| Compound | Symmetry | System | Method | Result | lab value |
|---|---|---|---|---|---|
| Hf-Mo-Ru compound HfMoRu | P4mm, #99 | - | DFT (r2SCAN) | density 12.62 g/cm³; E_hull (compound itself excluded from the hull) 156 meV per atom; E_coh per atom 6.52 eV atom⁻¹; N(EF) 0.42 per eV per atom | - |
| lanthanum copper chromium oxide (La₂CuCrO₆) | P1̄, #2 | - | r²SCAN+U | density 6.81 g/cm³; E_hull (compound itself excluded from the hull) 41 meV per atom | - |
| Sm-Au-Al compound Sm₂Au₉Al₁₄ | I4/mmm, #139 | - | DFT (r2SCAN) | density 8.64 g/cm³; N(EF) 0.33 per eV per atom | - |
| V₂OCl₄ | P1̄, #2 | - | r²SCAN+U+rVV10 | density 3.01 g/cm³; E_hull (compound itself excluded from the hull) 62 meV per atom | - |
| In-Al compound In₂Al | P1̄, #2 | - | DFT (r2SCAN) | density 6.14 g/cm³; E_coh per atom 2.78 eV atom⁻¹; N(EF) 0.39 per eV per atom | - |
| Sc-Ru-Zn compound Sc₃Ru₄Zn₅ | P3̄m1, #164 | - | DFT (r2SCAN) | density 7.90 g/cm³; E_hull (compound itself excluded from the hull) 129 meV per atom; E_coh per atom 4.01 eV atom⁻¹; N(EF) 0.72 per eV per atom | - |
| V₂AsO₆ | C2, #5 | - | r²SCAN+U | density 5.15 g/cm³; E_hull (compound itself excluded from the hull) 16 meV per atom | - |
| BiTa2S7 | P21/m | - | r²SCAN+rVV10 | density 6.13 g/cm³; E_hull (compound itself excluded from the hull) 77 meV per atom; E_coh per atom 4.87 eV atom⁻¹; N(EF) 0.29 per eV per atom | - |
| titanium tin oxide (TiSnO₂) | Cmc2₁, #36 | - | r²SCAN+U+rVV10 | density 5.53 g/cm³; E_hull (compound itself excluded from the hull) 56 meV per atom; N(EF) 0.19 per eV per atom | - |
| neodymium palladium antimonide (Nd₂Pd₃Sb₄) | Pcca, #54 | - | r²SCAN+rVV10 | density 8.81 g/cm³; E_hull (compound itself excluded from the hull) 2 meV per atom; N(EF) 0.44 per eV per atom | - |
| strontium scandium iridium oxide (SrSc₂IrO₆) | P2₁/c, #14 | - | DFT (r2SCAN) | density 6.26 g/cm³; E_hull (compound itself excluded from the hull) 91 meV per atom; E_coh per atom 6.19 eV atom⁻¹ | - |
| Sr2ZnI6 | Pc | - | DFT (r2SCAN) | density 4.03 g/cm³; E_hull (compound itself excluded from the hull) 23 meV per atom; E_coh per atom 2.92 eV atom⁻¹ | - |
| LiGa2SbSe2 | I-4m2 | - | r²SCAN+rVV10 | density 4.75 g/cm³; E_hull (compound itself excluded from the hull) 65 meV per atom; E_coh per atom 3.35 eV atom⁻¹ | - |
| TiCaP₂O₆ | P1, #1 | - | r²SCAN+U | density 3.02 g/cm³; E_hull (compound itself excluded from the hull) 223 meV per atom | - |
| La₂SiN₂S₂ | Pmmn, #59 | - | r²SCAN+rVV10 | density 5.11 g/cm³; E_hull (compound itself excluded from the hull) 331 meV per atom; E_coh per atom 5.87 eV atom⁻¹ | - |
| Ag₂Ca₂SiO₅ | P4/nbm, #125 | - | DFT (r2SCAN) | density 4.75 g/cm³; E_hull (compound itself excluded from the hull) 286 meV per atom; E_coh per atom 4.96 eV atom⁻¹; N(EF) 0.07 per eV per atom | - |
| CuMoO4 | I41md | - | r²SCAN+U | density 5.69 g/cm³; E_hull (compound itself excluded from the hull) 117 meV per atom | - |
| CuSeS₃ | P2₁, #4 | - | r²SCAN+rVV10 | density 3.97 g/cm³; E_hull (compound itself excluded from the hull) 38 meV per atom; E_coh per atom 3.30 eV atom⁻¹; N(EF) 0.31 per eV per atom | - |
| barium iridium boride (BaIr₅B₃) | Fmmm, #69 | - | DFT (r2SCAN) | density 13.49 g/cm³; E_hull (compound itself excluded from the hull) 28 meV per atom; E_coh per atom 6.63 eV atom⁻¹; N(EF) 0.37 per eV per atom | - |
| barium cobalt oxide (Ba₂Co₂O₅) | I4₁/amd, #141 | - | DFT (r2SCAN) | density 5.61 g/cm³; E_hull (compound itself excluded from the hull) 122 meV per atom; E_coh per atom 5.03 eV atom⁻¹ | - |
| AgAsSe₃ | Pbca, #61 | - | r²SCAN+rVV10 | density 5.49 g/cm³; E_hull (compound itself excluded from the hull) 39 meV per atom; E_coh per atom 2.95 eV atom⁻¹ | - |
| niobium oxide (NbO₂) | I4₁/amd, #141 | - | r²SCANh | density 5.91 g/cm³; E_hull (compound itself excluded from the hull) 101 meV per atom | NbO2 (I41/a): density = 5.9 g/cm³ (X-ray) |
| LaMg2AsS5 | P-1 | - | r²SCAN+rVV10 | density 3.79 g/cm³; E_coh per atom 4.40 eV atom⁻¹ | - |
| K₈Pb₂O₉ | P1, #1 | - | DFT (r2SCAN) | density 3.66 g/cm³; E_hull (compound itself excluded from the hull) 50 meV per atom; E_coh per atom 3.31 eV atom⁻¹ | - |
| Ti-Mo-Ga compound TiMo₄Ga₂ | R3̄m, #166 | - | DFT (r2SCAN) | density 8.06 g/cm³; E_hull (compound itself excluded from the hull) 328 meV per atom; E_coh per atom 4.65 eV atom⁻¹; N(EF) 0.77 per eV per atom | - |
| Fe2TiO5 | C2/m | - | r²SCAN+U | density 3.90 g/cm³; E_hull (compound itself excluded from the hull) 83 meV per atom | Fe2TiO5 (pseudobrookite, Cmcm): density = 4.36 g/cm³ (from X-ray cell) |
| Ni-In-Bi compound Ni₃In₂Bi₅ | P2/m, #10 | - | r²SCAN+rVV10 | density 9.57 g/cm³; E_hull (compound itself excluded from the hull) 32 meV per atom; E_coh per atom 3.33 eV atom⁻¹; N(EF) 0.36 per eV per atom | - |
| Zr-Mo-Mn compound ZrMoMn | Imma, #74 | NSP calculation | DFT (r2SCAN) | density 8.29 g/cm³; E_coh per atom 4.81 eV atom⁻¹; N(EF) 0.855 per eV per atom | - |
| niobium germanide (Nb₃Ge₅) | Immm, #71 | - | DFT (r2SCAN) | density 7.97 g/cm³; E_hull (compound itself excluded from the hull) 64 meV per atom; E_coh per atom 5.13 eV atom⁻¹; N(EF) 0.33 per eV per atom | - |
| manganese iron sulfide (Mn₅Fe₂S₈) | Aea2, #41 | - | DFT (r2SCAN) | density 3.34 g/cm³; E_hull (compound itself excluded from the hull) 32 meV per atom; E_coh per atom 4.17 eV atom⁻¹ | - |
| niobium selenide (NbSe₃) | P2₁/m, #11 | NSP calculation | r²SCAN+rVV10 | density 6.41 g/cm³; E_coh per atom 4.49 eV atom⁻¹; N(EF) 0.298 per eV per atom | NbSe3 (monoclinic, Pm): density = 6.406 g/cm³ |
| barium cobalt tin nitride (BaCo₂SnN₂) | P1̄, #2 | - | DFT (r2SCAN) | density 6.01 g/cm³; E_hull (compound itself excluded from the hull) 81 meV per atom; N(EF) 0.55 per eV per atom | - |